r²SCAN run on N4Sc4Ti (#87), (100) face, 7.0 Å thick layer finished: average nearest-neighbour interatomic distance = 2.074 angstrom, vertical distance between the film's topmost and bottommost nuclei = 6.315 angstrom, minimum nearest-neighbour distance = 1.963 angstrom
r²SCAN run on CoSi (#14), (100) face, 7.6 Å thick layer finished: average nearest-neighbour interatomic distance = 2.255 angstrom, vertical distance between the film's topmost and bottommost nuclei = 5.856 angstrom, minimum nearest-neighbour distance = 2.222 angstrom
HSE run on AlF6NaTl2 (#225), (110) face, 11.7 Å thick layer finished: average nearest-neighbour interatomic distance = 2.062 angstrom, vertical distance between the film's topmost and bottommost nuclei = 11.21 angstrom, minimum nearest-neighbour distance = 1.790 angstrom
r²SCAN run on ScTe (#129), (110) face, 11.3 Å thick layer finished: average nearest-neighbour interatomic distance = 2.877 angstrom, vertical distance between the film's topmost and bottommost nuclei = 9.304 angstrom, minimum nearest-neighbour distance = 2.813 angstrom
r²SCAN run on Al5GaMn4 (#12), (100) face, 11.8 Å thick layer finished: average nearest-neighbour interatomic distance = 2.554 angstrom, vertical distance between the film's topmost and bottommost nuclei = 10.49 angstrom, minimum nearest-neighbour distance = 2.508 angstrom
r²SCAN run on C5Hf4Ti (#87), (100) face, 3.6 Å thick layer finished: average nearest-neighbour interatomic distance = 2.138 angstrom, vertical distance between the film's topmost and bottommost nuclei = 3.215 angstrom, minimum nearest-neighbour distance = 2.096 angstrom
r²SCAN run on TaCu5 (P4/mmm), (101) surface, 7.8 Å film finished: average nearest-neighbour interatomic distance = 2.483 angstrom, vertical distance between the film's topmost and bottommost nuclei = 6.832 angstrom, minimum nearest-neighbour distance = 2.431 angstrom
r²SCAN run on FePtSc2 (#123), (110) face, 9.0 Å thick layer finished: average nearest-neighbour interatomic distance = 2.640 angstrom, vertical distance between the film's topmost and bottommost nuclei = 7.405 angstrom, minimum nearest-neighbour distance = 2.582 angstrom
GGA-PBEsol run on CrP4 (#15), (001) face, 10.6 Å thick layer finished: average nearest-neighbour interatomic distance = 2.209 angstrom, vertical distance between the film's topmost and bottommost nuclei = 8.983 angstrom, minimum nearest-neighbour distance = 2.193 angstrom
HSE run on CaS2Sn (#129), (100) face, 8.1 Å thick layer finished: average nearest-neighbour interatomic distance = 2.643 angstrom, vertical distance between the film's topmost and bottommost nuclei = 7.986 angstrom, minimum nearest-neighbour distance = 2.537 angstrom
GGA-PBEsol run on Fe2Co5Ni2Si (P4/mmm), (110) surface, 3.5 Å film finished: average nearest-neighbour interatomic distance = 2.288 angstrom, vertical distance between the film's topmost and bottommost nuclei = 2.501 angstrom, minimum nearest-neighbour distance = 2.225 angstrom
r²SCAN run on Mo7V5 (#12), (100) face, 19.4 Å thick layer finished: average nearest-neighbour interatomic distance = 2.618 angstrom, vertical distance between the film's topmost and bottommost nuclei = 17.30 angstrom, minimum nearest-neighbour distance = 2.544 angstrom
r²SCAN run on Al6Au3Co (#156), (11-20) face, 8.5 Å thick layer finished: average nearest-neighbour interatomic distance = 2.480 angstrom, vertical distance between the film's topmost and bottommost nuclei = 6.716 angstrom, minimum nearest-neighbour distance = 2.343 angstrom
r²SCAN run on Ru3Ta (#166), (0001) face, 8.8 Å thick layer finished: average nearest-neighbour interatomic distance = 2.575 angstrom, vertical distance between the film's topmost and bottommost nuclei = 6.492 angstrom, minimum nearest-neighbour distance = 2.556 angstrom
r²SCAN run on In3Pt2Y2 (#12), (001) face, 13.6 Å thick layer finished: average nearest-neighbour interatomic distance = 2.830 angstrom, vertical distance between the film's topmost and bottommost nuclei = 12.83 angstrom, minimum nearest-neighbour distance = 2.743 angstrom
r²SCAN run on Al2NiSc (#63), (001) face, 13.3 Å thick layer finished: average nearest-neighbour interatomic distance = 2.458 angstrom, vertical distance between the film's topmost and bottommost nuclei = 12.45 angstrom, minimum nearest-neighbour distance = 2.376 angstrom
HSE run on BeAg2SnS4 (I-42m), (100) surface, 5.2 Å film finished: average nearest-neighbour interatomic distance = 2.262 angstrom, vertical distance between the film's topmost and bottommost nuclei = 4.638 angstrom, minimum nearest-neighbour distance = 2.129 angstrom
r²SCAN run on NbSnTi2 (#63), (010) face, 9.6 Å thick layer finished: average nearest-neighbour interatomic distance = 2.760 angstrom, vertical distance between the film's topmost and bottommost nuclei = 8.268 angstrom, minimum nearest-neighbour distance = 2.714 angstrom
r²SCAN run on C2Nb2Zr (#71), (100) face, 4.8 Å thick layer finished: average nearest-neighbour interatomic distance = 2.152 angstrom, vertical distance between the film's topmost and bottommost nuclei = 3.170 angstrom, minimum nearest-neighbour distance = 2.124 angstrom
HSE run on RbSbO2 (C2/c), (001) surface, 9.3 Å film finished: average nearest-neighbour interatomic distance = 2.155 angstrom, vertical distance between the film's topmost and bottommost nuclei = 7.391 angstrom, minimum nearest-neighbour distance = 1.874 angstrom
r²SCAN run on AlRu4Ti5 (#123), (110) face, 4.3 Å thick layer finished: average nearest-neighbour interatomic distance = 2.491 angstrom, vertical distance between the film's topmost and bottommost nuclei = 2.179 angstrom, minimum nearest-neighbour distance = 2.436 angstrom
HSE run on KAs2 (C2/m), (010) surface, 10.9 Å film finished: average nearest-neighbour interatomic distance = 2.675 angstrom, vertical distance between the film's topmost and bottommost nuclei = 10.14 angstrom, minimum nearest-neighbour distance = 2.277 angstrom
r²SCAN run on Cu3Au-type Ni3Sn, (111) face, 8.5 Å thick layer finished: average nearest-neighbour interatomic distance = 2.529 angstrom, vertical distance between the film's topmost and bottommost nuclei = 6.821 angstrom, minimum nearest-neighbour distance = 2.504 angstrom
r2SCAN+D3(BJ) run on AsSiTe2Ti2 (#115), sheet, number of layers: 2 finished: average nearest-neighbour interatomic distance = 2.680 angstrom, thickness t measured between outermost atomic centres = 16.28 angstrom, average interlayer spacing = 9.704 angstrom
r²SCAN run on AgAuCoSn2 (#156), (11-20) face, 6.5 Å thick layer finished: average nearest-neighbour interatomic distance = 2.684 angstrom, vertical distance between the film's topmost and bottommost nuclei = 5.315 angstrom, minimum nearest-neighbour distance = 2.585 angstrom
r²SCAN run on AgCu2Al4 (R-3m), (0001) surface, 15.3 Å film finished: average nearest-neighbour interatomic distance = 2.633 angstrom, vertical distance between the film's topmost and bottommost nuclei = 13.04 angstrom, minimum nearest-neighbour distance = 2.530 angstrom
r²SCAN run on CTi3 (#71), (010) face, 12.5 Å thick layer finished: average nearest-neighbour interatomic distance = 2.077 angstrom, vertical distance between the film's topmost and bottommost nuclei = 10.73 angstrom, minimum nearest-neighbour distance = 2.007 angstrom
r2SCAN+D3(BJ) run on HfPt4S4Se6 (#12), sheet, number of layers: 2 finished: average nearest-neighbour interatomic distance = 2.474 angstrom, thickness t measured between outermost atomic centres = 8.777 angstrom, average interlayer spacing = 5.631 angstrom
r²SCAN run on IrSiSr (#129), (100) face, 10.2 Å thick layer finished: average nearest-neighbour interatomic distance = 2.591 angstrom, vertical distance between the film's topmost and bottommost nuclei = 9.044 angstrom, minimum nearest-neighbour distance = 2.298 angstrom
HSE run on Cu2I4Zn (#121), (101) face, 15.9 Å thick layer finished: average nearest-neighbour interatomic distance = 2.596 angstrom, vertical distance between the film's topmost and bottommost nuclei = 15.16 angstrom, minimum nearest-neighbour distance = 2.535 angstrom
HSE run on Ba2SnTe3 (#164), (11-20) face, 7.1 Å thick layer finished: average nearest-neighbour interatomic distance = 3.296 angstrom, vertical distance between the film's topmost and bottommost nuclei = 5.019 angstrom, minimum nearest-neighbour distance = 3.036 angstrom
r²SCAN run on Au3Hf2 (#129), (100) face, 8.8 Å thick layer finished: average nearest-neighbour interatomic distance = 2.775 angstrom, vertical distance between the film's topmost and bottommost nuclei = 7.023 angstrom, minimum nearest-neighbour distance = 2.701 angstrom